{"formula": "C49 hafnium disilicide", "sg": "Cmcm, No. 63", "case": "structure optimized with r2SCAN, axes chosen so that b > a > c", "xc": "LAK + Boltzmann transport with a constant mean free path", "remark": "not checked against measurements", "orbital contribution to the transverse MR ratio (3-axis avg., B·λ = 100 T·nm) [%]": 2.0, "orbital contribution to the transverse MR ratio (3-axis avg., B·λ = 1000 T·nm) [%]": 57, "longitudinal orbital magnetoresistance Δρ/ρ at Bℓ = 100 T nm, averaged over three axes [%]": 1.3, "longitudinal orbital magnetoresistance Δρ/ρ at Bℓ = 1000 T nm, averaged over three axes [%]": 31}
{"formula": "clean Ru(0001) surface", "case": "reaction RuO4 → RuO3* + O* at a full inhibitor layer of isopropanol (bound by iPrOH → C3H7O* + ½ H2; 3.8 per nm²), less one molecule per cell,, 1.57 nm² supercell", "xc": "rev-vdW-DF2//r²SCAN+rVV10", "remark": "not checked against measurements; its electronic state is in doubt", "ΔE_rxn (separated reactants → adsorbed products) [eV]": -4.78}
{"formula": "EtSH adsorbed on hydroxylated wurtzite ZnO(10-10), with 3.0 terminal OH, 3.0 bridging OH and 3.0 H2O per nm²", "case": "coverage 0.75 per nm², reacted: split into C2H5S (on Zn) and OH2 (with OH from the surface, unbound), 1 S-H bond opened", "xc": "RPBE-D3//r²SCAN+rVV10", "remark": "not checked against measurements; other products may be lower", "energy change on reactive adsorption of the gas-phase molecule (negative if exothermic) [eV]": -0.88}
{"formula": "Rh(111) surface with a layer of adsorbed MeCp ligands", "case": "surface cell area 1.01 nm²", "xc": "RPBE//rev-vdW-DF2", "remark": "not checked against measurements", "average formation energy per adsorbate with respect to CH4 and H2 gases, 1.0 adsorbates/nm² [eV]": 6.36, "average formation energy per adsorbate with respect to CH4 and H2 gases, 2.0 adsorbates/nm² [eV]": 6.56, "average formation energy per adsorbate with respect to CH4 and H2 gases, 3.0 adsorbates/nm² [eV]": 7.09}
{"formula": "ZnS", "sg": "F-43m", "case": "intrinsic stacking fault on (111), under 2% compressive biaxial strain in the plane", "xc": "r2SCAN", "expansion normal to the fault plane [angstrom]": 0.015, "electron potential-energy step across the fault, towards the cation face [eV]": 0.003}
{"formula": "tantalum disilicide (TaSi2)", "sg": "P6_222, No. 180", "case": "Co interstitial migration", "xc": "r2SCAN", "local magnetic moment on Co in the transition state [Bohr magnetons]": 0.8, "relaxation volume at the saddle point [Å^3]": 14.4, "shortest Co-Si interatomic distance at the saddle point [angstrom]": 2.06, "shortest Co-Ta interatomic distance at the saddle point [angstrom]": 2.47}
{"formula": "CO2 on fluorinated α-Al2O3(0001) with 15.3 bridging F/nm²", "case": "undissociated, 0.73 molecules/nm²", "xc": "HSE06-D3//r²SCAN+rVV10", "remark": "not checked against measurements", "adsorption energy (negative if bound) [eV]": -0.18}
{"formula": "LiNbO3", "sg": "R3c", "case": "LiNbO3-type structure, in shear on (0001) along [2-1-10], other stresses relaxed", "xc": "r2SCAN", "lowest q = 0 optic-mode frequency at shear strain γ = 14% (negative for an unstable mode) [THz]": 3.93}